First-principles data

## adsorbate-free Cu(111) surface, ordered monolayer of the sulfonic acid C4H10O3S (R-SO3H → RSO3* + ½ H2, R = butyl), 1-molecule cell, 4.55 molecules/nm²
BEEF-vdW on rev-vdW-DF2 geometries results
remark: this kind of calculation missed its lab check; such changes were mostly too negative
WF shift vs. uncoated substrate: 0.02 eV

## a-SiOC (9 at.% C, H-free, Si₄₂C₁₀O₆₄ supercell), reaction Si-C + H2O → Si-OH + H-C of one molecule with one Si-C bond, for a representative 1.89 Å bond between the Si under attack (bound to 2 O, 2 C) and the leaving-group C (bound to 4 Si, at 84°, 103° and 112° to the bond)
transition-state theory on r2SCAN+rVV10 results
remark: not checked against measurements; the glass is a bond-switching model; may be several orders of magnitude too high; no tunnelling or back reaction
log10(k/s⁻¹) at 25 °C, with the molecule already next to the bond: -26.4
log10(r/s⁻¹) for the per-bond rate r at 25 °C and an equilibrium gas pressure of 1 bar: -35.9

## amorphous HfO₂ film surface with an areal OH density of 6.7/nm², reaction MoCl5 → MoCl4* + Cl* at a full inhibitor layer of aniline (bound by aniline + OH* → C6H6N* + H2O; 4.2 per nm²), surface cell area 1.19 nm²
HSE06-D3(BJ)//r2SCAN+rVV10 results
remark: not checked against measurements; an unconfirmed saddle; one patch of a glass that a learned potential made; the adsorbed precursor is ionized, so this holds only at about one per cell
activation barrier from the adsorbed state: 1.54 eV

## Ge (Fd-3m) with Tl on 3.12% of the Ge sites (1.4×10²¹ cm⁻³), periodic array of neutral dopants, at the undoped r2SCAN lattice, no spin-orbit coupling, conduction band edge taken at L
LAK on r2SCAN geometries results
remark: the same calculation in HSE06 missed its lab check
calculated doped-minus-undoped band gap difference using the host-like band edges: -0.202 eV

## bixbyite indium oxide (space group #206), S_{O}, charge +1, spin 1/2, about C1 symmetry, nucleus: In with 6 O at 2.12 to 2.25 Å, 3.57 Å from the atom with the most spin
HSE06 results
remark: this charge is never the stable one
e²Qq/h of ¹¹⁵In: 138 MHz
η_Q: 0.71
net spin within the atom's Voronoi cell: -0.004 electrons
atomic s spin population ρ_s (PAW sphere): -0.002 electrons
spin-up minus spin-down p occupation in the atom's PAW sphere: -0.003 electrons

## a shorted capacitor of tetragonal (P4mm) KNbO3 (001) between Pd(001) electrodes, 17 cation planes thick, ending in KO, fcc Pd strained to fit the film, abrupt single-domain model
r2SCAN+rVV10 results
remark: not checked against measurements
out-of-plane polarisation at the film centre normalised to the bulk value: 76 %

## Co(0001) (clean surface), bis(ethylcyclopentadienyl)ruthenium adsorbed, surface cell area 0.84 nm²
transition-state theory on rev-vdW-DF2//r2SCAN+rVV10 results
remark: this method missed its lab check on desorption; a lower, reacted state exists; crowded by its periodic images
activation energy of non-dissociative desorption at 250 °C (Arrhenius): 1.00 eV
150 °C rate constant for desorption as the intact molecule, as log10(k/s⁻¹): 5.6
250 °C rate constant for desorption as the intact molecule, as log10(k/s⁻¹): 7.9
350 °C rate constant for desorption as the intact molecule, as log10(k/s⁻¹): 9.5
450 °C rate constant for desorption as the intact molecule, as log10(k/s⁻¹): 10.5

## gas-phase reaction Ru(CH3)Cp(CO)2 → Ru(CH3)Cp(CO) + CO
r2SCAN+rVV10//PBE0-D3(BJ) results
remark: the same calculation in ωB97M-V missed its lab check
enthalpy of reaction at 298 K: 235.7 kJ/mol